Computed values

strontium iodate (No. 4) by r²SCAN+rVV10 → modulus of elasticity in shear 21.5 GPa, Young's modulus E 54.8 GPa
MnFeNi6 (P4/mmm) by r²SCAN → modulus of elasticity in shear 97 GPa, Young's modulus E 250 GPa
CuMgInTe3 (Cm) by r²SCAN+rVV10 → modulus of elasticity in shear 18 GPa, Young's modulus E 47 GPa
PbBi6O12 (No. 2) by r²SCAN → modulus of elasticity in shear 27 GPa, Young's modulus E 74 GPa
CaBi2O4 (C2/m) by r²SCAN → modulus of elasticity in shear 16 GPa, Young's modulus E 40 GPa
GeIrSe (No. 14) by r²SCAN+rVV10 → modulus of elasticity in shear 92 GPa, Young's modulus E 229 GPa
Rb2AgVSe4 (No. 70) by r²SCAN+rVV10 → modulus of elasticity in shear 8 GPa, Young's modulus E 22 GPa
ScAsTe3 (No. 12) by r²SCAN+rVV10 → modulus of elasticity in shear 18 GPa, Young's modulus E 45 GPa